Simulation summary

Q: What does MACE-MPA-0 (machine-learned potential) give for rhombohedral W3TeO12 (No. 148)?
A: The isotropic shear modulus μ (Hill approximation) is 80.36 GPa, the Young's modulus E in the Hill approximation is 158.8 GPa, the max. Γ phonon freq. (computed cell) is 978.9 cm⁻¹, the E_mix (ref. TeO3 and WO3, both R-3c) is 3.398 meV atom⁻¹, the Voigt-Reuss-Hill Poisson ratio ν_VRH is -0.012 and the polycrystalline P-wave velocity is 4.831 km s⁻¹.

Q: What does HSE06 give for a (1 0 0)-oriented surface of tetragonal ThCuAsO (No. 129) (3.9 Å thick film)?
A: The calculated band gap is 0.4 eV.

Task: estimate the LDA result for germanium on the arsenic site in orthorhombic Cu3AsS2Se2 (No. 42) (1-in-4 replacement).
Answer: mean density of states in a window of roughly ±0.4 eV centred on E_F 0.368 states/eV per atom

Q: What does vdW-DF3-opt1 give for the (11-20) surface of BaBePH (P3m1) (9.9 Å film)?
A: The electron affinity (EA) is 2.5 eV.